Simulation summary

W2Ru7Co [P3m1] by DFT-r2SCAN -> electronic DOS in a window of about ±0.2 eV centered on the Fermi energy 0.857 states/eV per atom, electron spin polarization in an energy window around EF -3.31 %, largest local magnetic moment (spin contribution) 1.505 μB
In3AuAl3Ge2 [P-62m], under biaxial strain of -2.4% in the (10-10) plane by DFT-HSE06 -> electronic DOS in a window of about ±0.2 eV centered on the Fermi energy 0.298 states/eV per atom, mean in-plane stress (negative in compression) -2.005 GPa
Ir3Co4Pt [P4mm] by DFT-PBEsol -> formation energy per atom 0.08 eV per atom
InAl5N6 [P3m1] by DFT-PBEsol -> atomic volume 11.2 Å³/atom
CoAgCu6 [P2/m] by DFT-r2SCAN -> electronic DOS in a window of about ±0.2 eV centered on the Fermi energy 0.357 states/eV per atom, electron spin polarization in an energy window around EF -19.20 %, largest local magnetic moment (spin contribution) 1.879 μB
Zr2TiVS8 [P-3m1], at 4 GPa by r²SCAN+D3(BJ)+SOC -> net magnetic moment μ 0.09 μB per atom
La2Ni2SnSiAs2 [P4mm], under biaxial strain of +1% in the (001) plane by DFT-r2SCAN -> atomic volume 21.9 Å³/atom
MgY5Mn3Ni3 [Imm2] by DFT-PBEsol -> formation energy per atom 0.09 eV per atom
Fe2GaSi [P4/mmm] by MACE-MPA-0 (machine-learned potential) -> formation energy per atom -0.28 eV per atom
trigonal selenium [P3121] by HSE06+D3 -> length of lattice vector c 4.898 Å, crystal density 4.421 g/cc, mean nearest-neighbor separation 2.348 Å, shortest bond length from Se to its first coordination sphere 2.348 Å, d_max from Se to its first coordination shell 2.348 Å [experiment: a = 4.364, c = 4.959 Å (trigonal A8, 298 K), density = 4.82 g/cm³ (298 K)]
CaZn3In [I4mm] by DFT-PBEsol -> formation energy per atom -0.22 eV per atom
Nb3Ni4 [I4/mmm] by DFT-PBEsol -> formation energy per atom -0.21 eV per atom